Calculated properties

| crystal | space group | functional | bandgap (r2SCAN, SOC not included) [eV] |
|---|---|---|---|
| Li2ScInO4 | P2/m | DFT (r2SCAN) | 4.08 |
| SiAsTe3 | R-3, No. 148 | DFT (r2SCAN) | 0.79 |